Calculated properties

Task: estimate the r2SCAN result for Tl₂NpTa₃O₁₂ in R3̄m.
Answer: E_f -2.61 eV atom⁻¹

Q: What does r2SCAN give for Sc6CrRu5 in Cmmm?
A: The E_f is -0.50 eV atom⁻¹.

Task: estimate the r2SCAN result for Fe₅Ni in P4/mmm.
Answer: E_f 0.01 eV atom⁻¹

Task: estimate the r2SCAN result for Mg₂Cr₃VS₈ in R3̄m.
Answer: E_f -1.26 eV atom⁻¹